First-principles data

We ran rev-vdW-DF2 on the band of the bend of OH bonded to Si (mixed with the Si-O stretch of OH bonded to Si; motion of the slab's own bonds; 2 modes per cell) at the reacting site after the step O-Hf(C5H5)(NMe2)2* → O-HfH(C5H5)(NMe2)* + MeN=CH2 (earlier: HfCp(NMe2)3 binds at O-H and loses NMe2 as HNMe2) on hydroxylated (101) face of α-cristobalite SiO₂ with 4.9 OH nm⁻² present as single silanols (1.6 nm² supercell) (remark: not checked against measurements; the product may have lower forms) and found that its integrated IR absorption intensity per cell, polarised along the surface normal is 3.0 km/mol.